At the r2SCAN+rVV10 level, the reaction Mg-O + NH3 → Mg-NH2 + H-O of one molecule with one Mg-O bond in a-MgSiO₃ (site: 2.09 Å Mg–O bond (typical), attacked Mg CN 5 (O), leaving O with 1 Si and 3 Mg neighbours at 91°, 95° and 104° to the bond, transition state) (remark: a learned potential made the glass; other bonds change too; a higher saddle may lie on the way) shows a distance from the attacked Mg to the leaving O of 2.84 Å, a distance from the attacked Mg to the molecule's N of 2.74 Å, a distance from the molecule's N to the transferred H of 1.05 Å and a distance from the leaving O to the transferred H of 1.50 Å.